Computed values

| formula | functional | remark | electron barrier [eV] | hole barrier [eV] |
|---|---|---|---|---|
| monolayer α-In2Se3 (tetrahedral In down) on Bi(01-12) | r²SCAN+rVV10 with HSE06 band edges | this method failed a lab check: a barrier's change between two contacts, against spectra | 0.26 | 1.277 |
| film of α-FeSi₂ on GaAs(001) | r²SCAN with HSE06 band edges | this method failed a lab check: a barrier's change between two contacts on one III–V crystal; this method failed a lab check: a barrier's change between two nitrides or other such compounds on Si or Ge | 0.84 | 0.38 |
| film of TiSi₂ on Si(001), with interfacial P | r²SCAN with HSE06 band edges | this method failed its lab check | 0.33 | 0.79 |
| film of V₃Si on Si(110) | r²SCAN with HSE06 band edges | - | 0.41 | 0.71 |